First-principles data

| compound | system | method | remark | ionization energy shift with respect to the bare film (referenced to the bulk band edge, average of both faces) [eV] |
|---|---|---|---|---|
| freestanding Hf₀.₅Zr₀.₅O₂ membrane with (101) faces and 8 cation layers, derived from the polar oIII polymorph (Pca2_1) | polar axis: c, ordering: alternate Hf/Zr planes, positive-face adsorbate: Cl⁻, negative-face adsorbate: H⁺, coverage: 1 of each per 37 Å² cell | r2SCAN+rVV10 | not checked against measurements; the bare film is only metastable; sensitive to the arrangement of H | 0.11 |
| a free-standing (111) film of 3 cation layers cut from monoclinic (P21/c) ZrO2 | with 4 × (O replaced by 2 F) on each face per 49 Å² cell | r2SCAN+rVV10 | not checked against measurements | 2.63 |